Calculated properties

[rev-vdW-DF2] AlH(iPr-amd) adsorbed on Al/Cu-terminated η2-CuAl(001) (axes b < c < a), iPr-amd: N,N'-diisopropylacetamidinate: net Bader charge on the adsorbate = -1.06 e, work function change on adsorption (one adsorbate per 1.48 nm²) = -0.52 eV, highest harmonic wavenumber of the adsorbate = 3029 cm-1
[ωB97M-V//ωB97X-D3(BJ)] product complex of the gas-phase protolysis TaCp(CO)4 + PH3 → Ta(PH2)(CO)4 + CpH, singlet spin state (remark: not checked against measurements): enthalpy at 298 K relative to the separated reactants = 84.9 kJ/mol
[PBEsol on HSE06 geometries] HfZrO4 (Pc), C on O's site next to La on Hf's site, polar orthorhombic phase, Hf and Zr in alternate (001) planes, charge 0, spin 1/2, on the O site with 2 Hf and 2 Zr at a mean 2.19 Å, about C1 symmetry, nucleus: La with 7 O at 2.29 to 2.79 Å and 1 C at 2.58 Å, part of the defect, 2.58 Å from the atom with the most spin (remark: this charge is never the stable one): net spin on the atom (in its Voronoi cell) = 0.021 electrons
[r2SCAN+rVV10] HBr adsorbed on bare zinc-blende ZnS(110), coverage 0.82 per nm², reacted: split into Br (on Zn) and H (on S), 1 Br-H bond opened (remark: this method missed its lab check; other products may be lower): reactive adsorption energy from the gas (negative if exothermic) = -0.67 eV